- Nb4SiCN2 (I4/mmm): PET-MAD-S 1.6 (machine-learned potential) heat of formation -0.58 eV/atom
- Sr3Zr2NbO9 (#164): SevenNet-l3i5 (machine-learned potential) Γ-point frequency of the computational cell's topmost phonon branch 768.3 cm⁻¹
- monoclinic HfO2 (010) surface (#14), 5.2 Å thin film: HSE06@PBE IP 5.09 eV
- In4GaP4As (010) surface (#8), 4.1 Å thin film: HSE06@PBE CBM depth below vacuum 3.46 eV
- WMo (010) surface (#65), 18.0 Å thin film: optB88-vdW density of states within about 0.2 eV of the Fermi energy 0.682 states/eV per atom
- Hg5ZnSe3Te3 (Cm): DFT (PBEsol) volume per atom 30.6 Å^3/atom
- CdHgS2 (Pmn21): DFT (r2SCAN) (remark: doubtful) heat of formation -0.49 eV/atom
- Ge2Sc2Se5 (P-3m1), sheet, 1 layer: r²SCAN+rVV10 theoretical min. direct gap 1.137 eV
- KH (110) surface (#225), 4.0 Å thin film: rev-vdW-DF2 IP 3.63 eV
- HfZr2AlC4 (Pmmm), neutral Zr-on-Hf antisite, 32-atom cell: DFT (r2SCAN) mean radial displacement of the defect's first coordination shell (positive outward) 0.020 Å, greatest distance moved by any host atom 0.022 Å
- Ag2InGaSe4 (I-4): revPBE+D3(BJ) volume per atom 26.8 Å^3/atom
- Mo6GaAs (#200): DFT (PBE) a-axis length 4.958 Å
- CaLaCd2, (110) surface slab, about 11 Å thick, with yttrium in place of the outermost calcium: DFT (PBEsol) work function Φ 3.39 eV
- In4P2AsSb (Cm), (010) surface, 10.9 Å film: PET-OMAD-S (machine-learned potential) surface formation energy 0.53 J m⁻²
- NbPtS4, free-standing 2D crystal: WC density of states within about 0.4 eV of the Fermi energy 0.484 states/eV per atom
- tetragonal WSi2 (001) surface (#139), 15.6 Å thin film: PET-OMat-S (machine-learned potential) surface formation energy 2.27 J m⁻²
- wurtzite SiC (11-20) surface, hydrogen-terminated film, 4.6 Å thick: WC IP 5.49 eV
- NaLiCO3 (#12): DFT (PBEsol) (remark: doubtful) directionally averaged hole effective mass (harmonic mean) 2.415 m0
- Lu4S5O (C2), As substituting for S (site 3 of 3), 5% As: DFT (r2SCAN) a-axis length 11.43 Å, b 6.480 Å, c-axis length 6.789 Å, mean dopant–neighbour distance over the 4 closest atoms 2.825 Å, ΔV/V (per-atom volumes) 0.710 %
- Sc3CoC4 (010) surface (#71), 8.6 Å thin film: DFT (PBEsol) average nearest-neighbor distance 1.808 Å, slab thickness d between the centres of the outermost atoms 7.538 Å, minimum interatomic distance 1.345 Å
- CrTaO4 (Cmmm), (100) surface, 9.7 Å film: vdW-DF-C09 work function Φ 4.86 eV
- Al3PAs2 (Imm2): DFT (LDA) theoretical widest gap in the density of states around EF 1.292 eV, theoretical energy separation between the highest filled and lowest empty states 1.292 eV
- MgCd2ZnS2O2 (Amm2): r²SCAN+rVV10 polycrystalline shear wave velocity 1.855 km s⁻¹, Debye characteristic temperature from elastic data 235.6 K
- RuNbO4 (010) surface (#65), 9.9 Å thin film: DFT (PBEsol) theoretical bandgap energy 0.00 eV